Computed values

Within LDA (VWN), TiMo2NbS8 (space group P3m1, trigonal) (uniaxial strain ε = -3% along [1-100]) is found to have a DOS within ~0.4 eV of EF of 0.297 states/eV per atom.

AlB2As3 (space group P-6m2, hexagonal) was studied in r²SCAN+D3(BJ), where its DOS within ~0.4 eV of EF equals 0.249 states/eV per atom.

Within DFT (PBE), ZrNbRu2Si2 (space group Pm, monoclinic) (uniaxial strain ε = +2% along [100]) is found to have a DOS within ~0.4 eV of EF of 0.668 states/eV per atom, an energy relative to the unstrained structure of 3.650 meV per atom and a longitudinal stress in uniaxial tension (+) or compression (−) of 3.940 GPa.

Within BLYP, Sc3HfIr8 (space group R3m, rhombohedral) is found to have a DOS within ~0.4 eV of EF of 0.766 states/eV per atom.

VCr2Ta3C6 (space group P3, trigonal) was studied in DFT (PBEsol), where its DOS within ~0.4 eV of EF equals 0.482 states/eV per atom.

In3Cu5O4 (space group Cm, monoclinic) (biaxial ε∥ = -3%, (010) plane) was studied in r2SCAN meta-GGA (remark: doubtful: the average over energy may be far from the value at the Fermi level itself, and can even change the other way), where its DOS within ~0.4 eV of EF equals 0.173 states/eV per atom.

Within revTPSS, Hf3Ti2MoN6 (space group Pm, monoclinic) (biaxial ε∥ = -0.8%, (010) plane) is found to have a DOS within ~0.4 eV of EF of 0.372 states/eV per atom.

Within rev-vdW-DF2, CrVAs2Cl2 (space group P-6m2, hexagonal) (uniaxial strain ε = -0.5% along [11-20]) (remark: doubtful) is found to have a DOS within ~0.4 eV of EF of 0.624 states/eV per atom, an energy relative to the unstrained structure of -0.395 meV per atom and a longitudinal stress in uniaxial tension (+) or compression (−) of -0.175 GPa.